Calculated properties

Ba4Ge3O10 [I4/mmm], +0.75% uniaxial strain along [110]
functional: LC-ωPBE
calculated smallest direct gap: 7.642 eV
energy relative to the unstrained cell: 0.634 meV/atom
uniaxial stress, positive in tension: 2.089 GPa

NiPt3Al8 [Pm-3m]
functional: r2SCAN+rVV10
remark: doubtful
density of states within about 0.4 eV of the Fermi level: 0.338 states/eV per atom

Zr2SnPtS8 [P3m1], on the lattice of Ti2SnPtS8
functional: hybrid DFT (HSE06)
calculated band gap: 1.08 eV

ZrPtGe [F-43m]
functional: TM
calculated band gap: 1.17 eV

TiNiPd2 [P4/mmm], at p = 6 GPa
functional: DFT-PBEsol
volume: 13.1 Å³ per atom

Ti2PtPdGa2 [P-6m2], at p = 12 GPa
functional: N12
remark: without LO-TO splitting
highest zone-center phonon frequency: 302 cm⁻¹

Cu5Ag3 [Amm2]
functional: hybrid DFT (HSE06)
remark: without LO-TO splitting
highest zone-center phonon frequency: 204 cm⁻¹

TiIrCu [Cmcm], keeping the ZrIrCu lattice
functional: DFT (r2SCAN)
lowest optical phonon at the zone centre (negative if imaginary): 61.53 cm⁻¹

RhNiSi4 [R-3m]
functional: DFT (LDA)
density of states within about 0.2 eV of the Fermi level: 0.184 states/eV per atom

Hf2Zr3N4 [P-3m1]
functional: r2SCAN+SOC
density of states within about 0.2 eV of the Fermi level: 0.426 states/eV per atom

Ir2CuAl [P4mm]
functional: BLYP
volume: 14.3 Å³ per atom

CsYLuF7 [Amm2], keeping the CsLuScF7 lattice
functional: DFT (r2SCAN)
mean electronic relative permittivity: 2.301
long-wavelength refractive index (mean over directions): 1.517